Calculations on a Cr3 Ga1 N1(100) slab (P-4m2) with the study of adsorption in HSE06 (starting from r²SCAN's structures) yield an adsorption energy of H by HSE06 of -0.11 eV, an adsorption energy of N by HSE06 of -0.49 eV and an adsorption energy of H less that of N by HSE06 of 0.39 eV.
With the study of adsorption in HSE06 (starting from r²SCAN's structures), we obtain for a N2 Ti1 V1(110) slab (P4/mmm) an adsorption energy of H by HSE06 of 0.42 eV, an adsorption energy of OH by HSE06 of -0.585 eV and an adsorption energy of H less that of OH by HSE06 of 1.00 eV.
With the study of adsorption in HSE06 (starting from r²SCAN's structures), we obtain for a Pd5 Sn2(110) slab (Ibam) an adsorption energy of H by HSE06 of -0.56 eV, an adsorption energy of CO by HSE06 of -1.271 eV and an adsorption energy of H less that of CO by HSE06 of 0.71 eV.
With the study of adsorption in HSE06 (starting from r²SCAN's structures), we obtain for a Co2 Nb1 Ta3(131) slab (Fmm2) (remark: on one of two sides that nearly tie) an adsorption energy of H by HSE06 of -1.19 eV, an adsorption energy of CH3 by HSE06 of -0.28 eV and an adsorption energy of H less that of CH3 by HSE06 of -0.91 eV.
Calculations on a C3 Ti1 V2(131) slab (C2/m) with the study of adsorption in HSE06 (starting from r²SCAN's structures) yield an adsorption energy of H by HSE06 of -0.03 eV, an adsorption energy of N by HSE06 of 0.09 eV and an adsorption energy of H less that of N by HSE06 of -0.129 eV.
With the study of adsorption in HSE06 (starting from r²SCAN's structures), we obtain for the (010) surface of CaAl2O4 (P21/m) (remark: at this coverage) an adsorption energy of H by HSE06 of 1.71 eV.
With the study of adsorption in HSE06 (starting from r²SCAN's structures), we obtain for the (101) surface of PdSn (Pnma) an adsorption energy of H by HSE06 of -0.08 eV, an adsorption energy of CO by HSE06 of -0.702 eV and an adsorption energy of H less that of CO by HSE06 of 0.62 eV.
Calculations on a C1 Si1 Ta3(130) slab (Cmcm) with the study of adsorption in HSE06 (starting from r²SCAN's structures) yield an adsorption energy of H by HSE06 of -0.881 eV.
Calculations on the (110) surface of ScPt2Si (Pnma) with the study of adsorption in HSE06 (starting from r²SCAN's structures) yield an adsorption energy of H by HSE06 of -0.81 eV, an adsorption energy of CO by HSE06 of -1.61 eV and an adsorption energy of H less that of CO by HSE06 of 0.80 eV.
With the study of adsorption in HSE06 (starting from r²SCAN's structures), we obtain for a Hf1 N4 Ti3(201) slab (Cmmm) an adsorption energy of H by HSE06 of -0.38 eV, an adsorption energy of OH by HSE06 of -1.779 eV and an adsorption energy of H less that of OH by HSE06 of 1.40 eV.
With the study of adsorption in HSE06 (starting from r²SCAN's structures), we obtain for the (0001) surface of MnN (R3m) an adsorption energy of H by HSE06 of -1.55 eV.
Calculations on an Ag2 C3 Se3(110) slab (P-1) with the study of adsorption in HSE06 (starting from r²SCAN's structures) (remark: at this coverage) yield an adsorption energy of H by HSE06 of -0.11 eV.